Calculated properties

With r2SCAN+D3(BJ), we obtain for C2FNO (space group P-1, triclinic) a formation enthalpy of -0.49 eV/atom.